Simulation summary

NaLiTe (P4/nmm) / MACE-MPA-0 (machine-learned potential) / shear modulus (Hill average): 14.54 GPa / Young's modulus (Hill average): 36.62 GPa / elastic constant C11: 55.28 GPa / elastic constant C12: 5.74 GPa / elastic constant C13: 15.18 GPa / elastic constant C33: 45.00 GPa
LaCuSb (I41md) / MACE-MPA-0 (machine-learned potential) / shear modulus (Hill average): 37.97 GPa / Young's modulus (Hill average): 95.86 GPa / elastic constant C11: 107.9 GPa / elastic constant C12: 40.85 GPa / elastic constant C13: 44.63 GPa / elastic constant C33: 131.9 GPa
SiGe (Pmma) / PBEsol / shear modulus (Hill average): 56.26 GPa / Young's modulus (Hill average): 137.1 GPa / energy relative to the zinc blende structure: -4.31 meV/atom / Poisson's ratio (Hill average): 0.218 / Vickers hardness (empirical estimate): 8.495 GPa
TiAl$_{4}$ (I4/mmm) / PET-OMAD-S (machine-learned potential) / shear modulus (Hill average): 37.93 GPa / Young's modulus (Hill average): 98.90 GPa / elastic constant C11: 154.7 GPa / elastic constant C12: 47.39 GPa / elastic constant C13: 51.84 GPa / elastic constant C33: 144.2 GPa